Simulation summary

Formula & Space group & System & Theory & Result \\
\hline
InMoO4F & C2/m & - & PET-OMAD-S (machine-learned potential) & atomic volume 17.5 Å³ per atom \\
Al5N2P2As & Imm2 & - & r2SCAN & lowest ω_opt(Γ) (< 0 if imaginary) 96.13 cm⁻¹ \\
rhombohedral Sr6Ca2N4Se & R3m, #160 & (0001) biaxial strain, ε = -0.8% & r²SCAN+D4 & atomic volume 26.3 Å³ per atom \\
cubic intermetallic Ba2ZnSn & Fm-3m, #225 & - & r2SCAN & unit-cell edge length a 8.374 angstrom; mass density 5.189 g/cc; average nearest-neighbour interatomic distance 3.626 angstrom \\
trigonal Hf2VS3Se3 & P3m1, #156 & - & HSE06 & net spin moment 0.12 μ_B/atom \\
Cd3Zn4Te7 & R3m & - & LDA & orientationally averaged effective hole mass (harmonic average) 0.200 m_e \\
In3SbSe2 & Immm & at 0.5 GPa & AM05 & DOS within ~0.2 eV of E_F 0.298 states/eV per atom \\
trigonal zirconium hafnium niobium nitride (Zr3Hf2NbN6) & P3m1, #156 & - & r2SCAN & E_f -1.79 eV/atom \\
trigonal NbMo3C2N2 & P-3m1, #164 & - & optB88-vdW & DOS within ~0.2 eV of E_F 0.276 states/eV per atom \\
tetragonal AuInAt4 & I-4, #82 & - & PET-MAD-S 1.6 (machine-learned potential) & E_f -0.39 eV/atom \\
tetragonal ordered MgSn0.5Si0.5N2 & I-42m, #121 & under uniaxial strain of -4.5% in the [100] direction & r2SCAN & lowest ω_opt(Γ) (< 0 if imaginary) 203.0 cm⁻¹; ε_∞ (isotropic average) 4.921; orientationally averaged refractive index in the long-wavelength limit 2.218 \\
hexagonal vanadium gallium carbide (V2GaC) & P63/mmc, #194 & under uniaxial strain of +1.2% in the [11-20] direction & PET-OMat-S (machine-learned potential) & lowest ω_opt(Γ) (< 0 if imaginary) 100.9 cm⁻¹ \\